LDA predicts that Nb4CrFeB4 (P4/m) has a density of states within about 0.4 eV of the Fermi level of 0.454 states/eV per atom, a spin polarisation near the Fermi level of 20.65 %, a shear modulus (Hill average) of 185.7 GPa, a Young's modulus (Hill average) of 457.0 GPa, a highest zone-centre vibration of the computed cell of 714.4 cm⁻¹ and a largest spin moment on one atom of 1.473 μB.

r2SCAN predicts that RhCo(10-10) (P-3m1) (t_film = 9.0 Å) has a magnetic moment of 1.2 μB/atom.

optB88-vdW predicts that Hf_In[0] in Hf6PtIn2 (P-62m) (27 atoms per supercell, pure elements as reference) (remark: doubtful: it includes the strain energy of another functional's geometry) has a formation energy of 0.4 eV.

N12 gives La4Ni5PtMn2Si8 (I-42m) a density of states within about 0.4 eV of the Fermi level of 0.615 states/eV per atom, a spin polarisation near the Fermi level of -3.74 % and a largest spin moment on one atom of 2.478 μB.

PBEsol predicts that Ca2Ta3NbRu6 (I4mm) has a longitudinal speed of sound in a polycrystal of 4.885 km/s, a transverse speed of sound in a polycrystal of 2.719 km/s and an elastic Debye temperature of 352.0 K.

PBEsol predicts that Ti3VCo4(110) (P4/mmm) (t_film = 6.2 Å) has a work function of 4.3 eV.

r2SCAN predicts that In2GaP2As (I-4m2) has a lattice constant a of 4.103 Å and a lattice constant c of 17.59 Å.

PBEsol predicts that N_S (site 1 of 5) in Cd2Zn5S5Te2 (R3m) (1 out of 15) has a theoretical gap between filled and empty levels of 0.000 eV.

r2SCAN gives MoWIr4Al2 (P4/mmm) a volume of 14 Å³/atom.

r²SCAN+D3(BJ) predicts that BiSbSe4 (P-1) has a volume of 29 Å³/atom.

PET-OMAD-S (machine-learned potential) gives K2Cu2Si3C (I4mm) (remark: doubtful: the cell and its end members may not have kept one structure) an energy of mixing from KCuC2 and KCuSi2 in the P4/mmm structure of 122.7 meV/atom.

HSE06 predicts that Li_Te[0] (next to 2 Bi, 3 Li and 1 Y) in Li2YBiTe4 (P2/m) (supercell of 32 atoms) (remark: doubtful: a hybrid seldom loses a moment, so this one has probably kept a false state from its start) has a theoretical widest gap near the Fermi level of 0.843 eV, a theoretical gap between filled and empty levels of 0.000 eV, a net spin moment of the cell of 0.000 μB and a largest spin moment on one atom of 0.000 μB.